r2SCAN+rVV10 on r2SCAN geometries gives an Ir atom dissolved interstitially in amorphous La2Hf2O7 (defect charge 0, energetically preferred site of each cell, arithmetic mean over cells) (remark: not checked against measurements; a learned potential made the glass) a solution energy with respect to elemental bulk Ir of 3.02 eV and an E_sol vs. isolated Ir atom of -4.56 eV.

LAK on r2SCAN geometries gives an O atom (bonded to 1 In and 2 Ga at 1.87 to 2.13 Å) in In-Ga-O in the amorphous phase (In:Ga at. ratio 1:2) (pristine structure from quench run 5) (remark: such values missed their lab check; a learned potential made the glass) a ¹⁷O NMR quadrupolar coupling parameter C_Q of 4.82 MHz.

r2SCAN+rVV10 gives a shorted capacitor of wurtzite AlN (0001) between Pt(111) electrodes (8 cation planes thick, fcc Pt strained to fit the film, abrupt single-domain model, with 1/3 N removed for each outermost cation at its top interface, polarized away from the top interface, planes counted from the interface that the polarization points away from) (remark: not checked against measurements; an electrode reconstructed) a PDOS of cation plane 1 at the Fermi level of 0.013 per eV per cation, a PDOS of cation plane 2 at the Fermi level of 0.00086 per eV per cation, a PDOS of cation plane 3 at the Fermi level of 0.00010 per eV per cation, a PDOS of cation plane 4 at the Fermi level of 1.9e-05 per eV per cation, a PDOS of cation plane 5 at the Fermi level of 5e-05 per eV per cation and a PDOS of cation plane 6 at the Fermi level of 0.00028 per eV per cation.

HSE06 predicts that the nitrogen-vacancy pair (N_O–v_Al) in theta-aluminum oxide (charge 0, spin 1, on the Al site with 4 O at a mean 1.77 Å and the O site with 3 Al at a mean 1.83 Å, about Cs symmetry, nucleus: O with 3 Al at 1.76 to 1.89 Å, 2.35 Å from the atom with the most spin, mean of 2 alike) has a ¹⁷O A_iso of -12.5 MHz, an anisotropic ¹⁷O hyperfine coupling constant b (A∥ = a + 2b) of -4.50 MHz, a ¹⁷O C_Q of 3.10 MHz, a quadrupolar asymmetry parameter η_Q of 0.35, a N↑ − N↓ in the atom's Voronoi cell of 0.053 electrons and a s-projected spin magnetization within the atom's PAW sphere of 0.003 electrons.

harmonic transition-state theory on RPBE//rev-vdW-DF2 gives the reaction Pt(CH3)2(CO)2* → Pt(CH3)(CO)2* + CH3* on Pt(111) a 200 °C forward rate constant, log10(k/s⁻¹) of 2.6, a 300 °C forward rate constant, log10(k/s⁻¹) of 4.4, a 400 °C forward rate constant, log10(k/s⁻¹) of 5.6 and a log10 of the probability of reaction per surface impingement from the gas at 300 °C of -4.7.

HSE06 on r2SCAN geometries gives an O atom (bonded to 1 Ga and 2 Zn; 2.87 Å from the defect) at an O vacancy holding one H (charge -1; as H on metal; the missing O was bonded to 1 Ga and 2 Zn; nearest metals Zn at 1.6 Å, Ga at 1.7 Å, Zn at 2.1 Å, Zn at 3.2 Å and Ga at 3.3 Å) in amorphous In-Ga-Zn-O (In:Ga:Zn = 1:1:2) (remark: such values missed their lab check; a learned potential made the glass; it may ionize in a larger cell; metals trap two of the electrons, and in HSE06 such forms are almost never as stable as charge +1) a ¹⁷O NMR quadrupolar coupling parameter C_Q of 4.04 MHz.

r2SCAN+rVV10//rev-vdW-DF2 predicts that H2O* → OH* + H* on Mo(321) precovered with 9.0 CO/nm² (1.11 nm² surface supercell) (remark: the same calculation in rev-vdW-DF2 missed its lab check on clean surfaces' barriers; the layer has a lower arrangement that the search missed; the layer rearranges into a higher form than its reference, and a lower one may exist; the search may have missed a lower arrangement of the layer) has a difference in gas-referenced transition-state energy between the covered and clean surfaces (covered − clean) of 0.49 eV.

RPBE gives transport of a substitutional Cl atom with an accompanying vacancy on the Ru sublattice along the Σ3 (111)[1-10] symmetric tilt grain boundary of CsCl-prototype RuAl (remark: not checked against measurements) an E_seg relative to the same defect in bulk RuAl (negative = bound) of -3.00 eV.

r2SCAN-D4//ωB97X-D3(BJ) gives the gas-phase reaction Hf(N(CH3)2)3Cp + cyclo[NHSiH2NHSiH2] → Hf(NHSiH2NHSiH2(cyclo[CHCHCHCHCH]))(N(CH3)2)3 (second reactant: a molecular model of a silazane ring of two Si; surface modeled: silicon nitride) (remark: not checked against measurements; another of the model's groups binds in the highest saddle, which may lie too low; a structure keeps a stray imaginary mode; part of the path wasn't followed, so the barrier may be higher) an enthalpy of the singlet transition state relative to the separated reactants at 298 K of 53.4 kJ/mol.

r2SCAN ΔSCF predicts that the nearest metal to an H on metal at interstitial H (charge -1) in amorphous In-Ga-Zn-O (In:Ga:Zn = 3:1:1) (remark: not checked against measurements; a learned potential made the glass; without the cell's charged background, about 0.2 eV higher per unit of positive charge; some sites include a lasting rearrangement of the glass; most sites probably have a lower form) has a mean Zn 2p core-level binding-energy shift over 11 Zn sites (relative to the Zn mean in the defect-free film) of 0.11 eV, a Zn 2p binding energy minus its mean value in the defect-free film (minimum over 11 Zn sites) of -0.18 eV, a Zn 2p core-level binding energy shift relative to the Zn average in the defect-free film (maximum over 11 sites where the atom is Zn) of 0.37 eV, a mean Zn 2p binding-energy shift of the 7 sites coordinated by 3 O and 1 H, referenced to the mean for Zn in the defect-free film of 0.04 eV and a mean Zn 2p binding-energy shift of the 4 sites coordinated by 4 O and 1 H, referenced to the mean for Zn in the defect-free film of 0.22 eV.

harmonic transition-state theory on rev-vdW-DF2 gives the reaction WH2(cyclo[CCHCHCHCH])(Cp)* → WH2(Cp)* + cyclo[CCHCHCHCH]* on W(110) (remark: this method missed its lab check on barriers; an adsorbate's ring lies on the surface, and has nearly left its metal) a 200 °C forward rate constant, log10(k/s⁻¹) of 1.9, a 300 °C forward rate constant, log10(k/s⁻¹) of 3.9 and a 400 °C forward rate constant, log10(k/s⁻¹) of 5.4.

PBEsol on HSE06 geometries gives the sulfur-fluorine pair (S_O–F_i) in α-quartz silica (P3221) (charge 0, spin 1/2, about C1 symmetry, nucleus: O with 2 Si at 1.61 to 1.62 Å, 3.19 Å from the atom with the most spin) a ¹⁷O A_iso of -5.60 MHz, an anisotropic ¹⁷O hyperfine coupling constant b (A∥ = a + 2b) of -1.79 MHz, a ¹⁷O C_Q of -5.17 MHz and a N↑ − N↓ in the atom's Voronoi cell of 0.015 electrons.